formula  space group  method  mean density of states in a window of roughly ±0.2 eV centred on EF [states/eV per atom]  average vF [10⁵ m/s]
WPt2  Immm, no. 71  rev-vdW-DF2  0.562  5.568